Computed values

amorphous In-Ga-Zn oxide (In:Ga:Zn = 3:2:1), In atom (bonded to 5 O; to 6 O without the defect; 3.70 Å from the defect) at an O vacancy holding two H (charge +2; as one H on metal and a hydroxyl; the missing O was bonded to 1 In, 1 Ga and 1 Zn; nearest metals Zn at 1.9 Å, Ga at 1.9 Å, In at 2.3 Å, Ga at 3.3 Å and In at 3.7 Å) by r2SCAN (remark: such values missed their lab check, which had only other elements; a learned potential made the glass) -> C_Q(¹¹⁵In) 133 MHz, ηQ 0.82
a-In–Ga–Zn–O with cation ratio In:Ga:Zn = 5:1:6, In atom (with a share of the trapped electrons; neighbours O at 2.07, 2.16, 2.24 and 2.38 Å; nearest metal In at 2.90 Å; 3.94 Å from the defect) at interstitial H (charge -1; as a hydroxyl; nearest metals Zn at 2.3 Å, Zn at 2.4 Å, Zn at 2.5 Å, In at 2.9 Å and Zn at 2.9 Å) by HSE06 on r2SCAN geometries (remark: such values missed their lab check, which had only other elements; a learned potential made the glass; it may ionize in a larger cell; metals trap two of the electrons, and in HSE06 such forms are almost never as stable as charge +1; includes a lasting rearrangement of the glass) -> C_Q(¹¹⁵In) -332 MHz, ηQ 0.34
amorphous In-Ga oxide (In:Ga = 2:1), In atom (bonded to 6 O; 3.62 Å from the defect) at an O vacancy holding one H (charge +1; as H on metal; the missing O was bonded to 4 In; nearest metals In at 2.2 Å, In at 2.2 Å, In at 2.4 Å, In at 2.6 Å and In at 3.6 Å) by r2SCAN (remark: such values missed their lab check, which had only other elements; a learned potential made the glass) -> C_Q(¹¹⁵In) -158 MHz, ηQ 0.71
amorphous oxide of In and Ga in the atomic ratio 3:1, In atom (bonded to 6 O at 2.05 to 2.62 Å), quenched sample no. 5, free of defects by HSE06 on r2SCAN geometries (remark: such values missed their lab check, which had only other elements; a learned potential made the glass; the sign means little, as η is near 1) -> C_Q(¹¹⁵In) 299 MHz
amorphous In-Zn oxide (In:Zn = 5:1), In atom (neighbours O at 2.11, 2.19, 2.24, 2.39 and 2.45 Å; H at 1.77 Å; nearest metal In at 3.30 Å; 1.77 Å from the defect) at an O vacancy holding two H (charge 0; as two H on metals; the missing O was bonded to 2 In and 1 Zn; nearest metals Zn at 1.9 Å, In at 2.2 Å, In at 2.4 Å, Zn at 3.2 Å and In at 3.4 Å) by LAK on r2SCAN geometries (remark: such values missed their lab check, which had only other elements; a learned potential made the glass; the structure isn't a minimum in HSE06) -> C_Q(¹¹⁵In) -398 MHz, ηQ 0.14
a-In–Ga–Zn–O with cation ratio In:Ga:Zn = 1:2:1, In atom (bonded to 7 O at 2.17 to 2.59 Å), quenched sample no. 7, free of defects by r2SCAN (remark: such values missed their lab check, which had only other elements; a learned potential made the glass) -> C_Q(¹¹⁵In) 150 MHz, ηQ 0.46
In2O3 in the amorphous state, In atom (neighbours O at 2.00, 2.05, 2.07 and 2.19 Å; nearest metal In at 3.13 Å; 2.56 Å from the defect) at an O vacancy (charge +2; the missing O was bonded to 4 In; nearest metals In at 2.2 Å, In at 2.6 Å, In at 2.7 Å, In at 2.8 Å and In at 3.6 Å) by r2SCAN (remark: such values missed their lab check, which had only other elements; a learned potential made the glass; includes a lasting rearrangement of the glass) -> C_Q(¹¹⁵In) 285 MHz, ηQ 0.64
amorphous In-Ga-Zn oxide (In:Ga:Zn = 2:3:1), In atom (bonded to 6 O; 3.97 Å from the defect) at an O vacancy (charge +2; the missing O was bonded to 2 In and 2 Ga; nearest metals Ga at 2.2 Å, In at 2.4 Å, In at 2.5 Å, Ga at 3.0 Å and Ga at 3.3 Å) by LAK on r2SCAN geometries (remark: such values missed their lab check, which had only other elements; a learned potential made the glass) -> C_Q(¹¹⁵In) -218 MHz
amorphous oxide of In and Zn in the atomic ratio 2:1, In atom (bonded to 5 O; 3.65 Å from the defect) at an O vacancy holding one H (charge -1; as H on metal; the missing O was bonded to 3 In and 1 Zn; nearest metals In at 1.9 Å, In at 2.1 Å, In at 2.6 Å, Zn at 2.7 Å and In at 2.9 Å) by LAK on r2SCAN geometries (remark: such values missed their lab check, which had only other elements; a learned potential made the glass; it may ionize in a larger cell; metals trap two of the electrons, and in HSE06 such forms are almost never as stable as charge +1) -> C_Q(¹¹⁵In) 195 MHz
amorphous In-Ga-Zn oxide (In:Ga:Zn = 3:1:1), In atom (bonded to 6 O at 2.11 to 2.41 Å), defect-free, quenched sample 7 by HSE06 on r2SCAN geometries (remark: such values missed their lab check, which had only other elements; a learned potential made the glass) -> C_Q(¹¹⁵In) -208 MHz
amorphous oxide of In and Ga in the atomic ratio 1:2, In atom (bonded to 6 O; to 5 O without the defect; 3.56 Å from the defect) at interstitial H (charge -1; as a hydroxyl; nearest metals Ga at 2.3 Å, In at 2.5 Å, In at 2.5 Å, In at 2.8 Å and Ga at 3.1 Å) by LAK on r2SCAN geometries (remark: such values missed their lab check, which had only other elements; a learned potential made the glass; metals trap two of the electrons, and in HSE06 such forms are almost never as stable as charge +1; includes a lasting rearrangement of the glass) -> C_Q(¹¹⁵In) 101 MHz
amorphous oxide of In and Ga in the atomic ratio 1:1, In atom (bonded to 5 O; 2.80 Å from the defect) at interstitial H (charge -1; as H on metal; nearest metals In at 1.7 Å, Ga at 2.7 Å, In at 2.8 Å, Ga at 2.8 Å and Ga at 3.4 Å) by r2SCAN (remark: such values missed their lab check, which had only other elements; a learned potential made the glass; usually not the lowest form at this charge) -> C_Q(¹¹⁵In) 161 MHz, ηQ 0.81